| compound | case | theory | remark | result |
|---|---|---|---|---|
| Au_3 cluster on an h-BN monolayer | most stable configuration found, no reaction with the surface | r²SCAN+rVV10 | this method missed its lab check | energy gain per atom on clustering of isolated adatoms (positive if clustering is favourable) 1.21 eV; detachment energy of one atom to an isolated adatom 1.12 eV; formation energy per atom relative to the bulk metal 2.06 eV; binding energy per atom relative to free atoms (positive = bound) 1.75 eV |
| 6-atom nickel cluster on the (110) surface of tungsten | most stable configuration found, no reaction with the surface | r²SCAN+rVV10 | this method missed its lab check | energy gain per atom on clustering of isolated adatoms (positive if clustering is favourable) 0.27 eV; detachment energy of one atom to an isolated adatom 0.40 eV; formation energy per atom relative to the bulk metal -0.14 eV; binding energy per atom relative to free atoms (positive = bound) 4.99 eV; fragmentation energy, N → 4 + 2 atoms, both fragments adsorbed 0.46 eV; fragmentation energy, N → 3 + 3 atoms, both fragments adsorbed 0.46 eV |
| supported Rh_5 cluster on θ-TaN(0001) terminated by a complete NH layer at the next N positions | most stable configuration found, no reaction with the surface | DFT-PBEsol | the same calculation in r2SCAN+rVV10 missed its lab check; an idealized termination | energy gain per atom on clustering of isolated adatoms (positive if clustering is favourable) 1.36 eV; formation energy per atom relative to the bulk metal 2.65 eV; binding energy per atom relative to free atoms (positive = bound) 4.02 eV |
| Cu_3/Ge(100)-p(2×2), clean, asymmetric dimers | most stable configuration found, no reaction with the surface | r²SCAN+rVV10 | this method missed its lab check; an atom lies within the surface; may include a change of the surface itself | energy gain per atom on clustering of isolated adatoms (positive if clustering is favourable) 0.29 eV; detachment energy of one atom to an isolated adatom 0.09 eV |
| Al_5/α-cristobalite SiO$_{2}$(101) with 4.9 single Si–OH groups per nm² | most stable configuration found, no reaction with the surface | r²SCAN+rVV10 | this method missed its lab check; rests on an intact structure that is metastable against reacting with the surface | energy gain per atom on clustering of isolated adatoms (positive if clustering is favourable) 1.38 eV; formation energy per atom relative to the bulk metal 1.64 eV; binding energy per atom relative to free atoms (positive = bound) 2.10 eV; fragmentation energy, N → 3 + 2 atoms, both fragments adsorbed 2.67 eV |
| Mo_2 adsorbed on F-for-N substituted TiN(111) (the next N layer fully replaced by F) | most stable configuration found, no reaction with the surface | RPBE | the same calculation in r2SCAN+rVV10 missed its lab check; rests on an intact structure that is metastable against reacting with the surface; a cluster changed between flat and heaped in this method; an idealized termination | energy gain per atom on clustering of isolated adatoms (positive if clustering is favourable) 1.81 eV; detachment energy of one atom to an isolated adatom 3.63 eV; formation energy per atom relative to the bulk metal 3.83 eV; binding energy per atom relative to free atoms (positive = bound) 1.82 eV |
| a 5-atom Sn cluster on monolayer WSe2 | lowest form found, unreacted with the surface | r²SCAN+rVV10 | this method missed its lab check | energy gain per atom on clustering of isolated adatoms (positive if clustering is favourable) 1.66 eV; detachment energy of one atom to an isolated adatom 2.22 eV; binding energy per atom relative to free atoms (positive = bound) 2.64 eV; fragmentation energy, N → 3 + 2 atoms, both fragments adsorbed 3.07 eV |
| Ta_6 on clean TaC(100) | most stable configuration found, no reaction with the surface | DFT-PBEsol | the same calculation in r2SCAN+rVV10 missed its lab check; a larger cell may hold a lower, longer shape | energy gain per atom on clustering of isolated adatoms (positive if clustering is favourable) 1.97 eV; detachment energy of one atom to an isolated adatom 2.92 eV; formation energy per atom relative to the bulk metal 1.18 eV; binding energy per atom relative to free atoms (positive = bound) 7.75 eV; fragmentation energy, N → 4 + 2 atoms, both fragments adsorbed 2.14 eV |
| Ir_5 on clean NiAl(110) | most stable configuration found, no reaction with the surface | r²SCAN+rVV10 | this method missed its lab check; a larger cell may hold a lower, longer shape; rests on an intact structure that is metastable against reacting with the surface | energy gain per atom on clustering of isolated adatoms (positive if clustering is favourable) 0.57 eV; detachment energy of one atom to an isolated adatom 0.84 eV; formation energy per atom relative to the bulk metal 1.31 eV; binding energy per atom relative to free atoms (positive = bound) 6.26 eV; fragmentation energy, N → 3 + 2 atoms, both fragments adsorbed 1.00 eV |
| a 5-atom Pt cluster on Si(111), with one CH3 on each top Si atom | lowest form found, unreacted with the surface | r²SCAN+rVV10 | this method missed its lab check; a larger cell may hold a lower, longer shape; includes a reaction with the surface; rests on an intact structure that is metastable against reacting with the surface | energy gain per atom on clustering of isolated adatoms (positive if clustering is favourable) -0.71 eV; detachment energy of one atom to an isolated adatom -0.11 eV |
| Ti_2 on clean GaN(10$\bar{1}$0) | most stable configuration found, no reaction with the surface | r²SCAN+rVV10 | this method missed its lab check; rests on an intact structure that is metastable against reacting with the surface | energy gain per atom on clustering of isolated adatoms (positive if clustering is favourable) 0.16 eV; detachment energy of one atom to an isolated adatom 0.33 eV; formation energy per atom relative to the bulk metal 0.32 eV; binding energy per atom relative to free atoms (positive = bound) 4.56 eV |
| a 2-atom Pt cluster on bare monoclinic HfO2(-111) | lowest form found, unreacted with the surface | rev-vdW-DF2 | the same calculation in r2SCAN+rVV10 missed its lab check; rests on an intact structure that is metastable against reacting with the surface; a lower structure may have been missed | energy gain per atom on clustering of isolated adatoms (positive if clustering is favourable) 0.56 eV; detachment energy of one atom to an isolated adatom 1.12 eV |
| 3-atom tantalum cluster on the (111) surface of iridium | most stable configuration found, no reaction with the surface | r²SCAN+rVV10 | this method missed its lab check | energy gain per atom on clustering of isolated adatoms (positive if clustering is favourable) -0.34 eV; detachment energy of one atom to an isolated adatom -0.48 eV; formation energy per atom relative to the bulk metal 0.31 eV; binding energy per atom relative to free atoms (positive = bound) 7.99 eV |
| 5-atom ruthenium cluster on the (0001) surface of titanium | most stable configuration found, no reaction with the surface | RPBE | the same calculation in r2SCAN+rVV10 missed its lab check; a larger cell may hold a lower, longer shape; the slab's magnetism may be an artefact | energy gain per atom on clustering of isolated adatoms (positive if clustering is favourable) -0.06 eV; detachment energy of one atom to an isolated adatom -0.11 eV; formation energy per atom relative to the bulk metal -0.33 eV; binding energy per atom relative to free atoms (positive = bound) 6.30 eV; fragmentation energy, N → 3 + 2 atoms, both fragments adsorbed -0.01 eV |
| Pt_5 cluster on hydroxylated α-Al$_{2}$O$_{3}$(0001) with 15.3 bridging OH groups per nm² | most stable configuration found, no reaction with the surface | rev-vdW-DF2 | the same calculation in r2SCAN+rVV10 missed its lab check | energy gain per atom on clustering of isolated adatoms (positive if clustering is favourable) 1.67 eV; detachment energy of one atom to an isolated adatom 2.57 eV; formation energy per atom relative to the bulk metal 2.20 eV; fragmentation energy, N → 3 + 2 atoms, both fragments adsorbed 3.00 eV |
| a 2-atom Rh cluster on bare C54-TiSi2(001) | lowest form found, including any reaction with the surface | DFT-PBEsol | the same calculation in r2SCAN+rVV10 missed its lab check; may include a change of the surface itself; it reacts with the surface, and a lower structure may well be missing; the thin slab distorts; the surface is metastable, as it has a lower form | energy gain per atom on clustering of isolated adatoms (positive if clustering is favourable) -0.55 eV |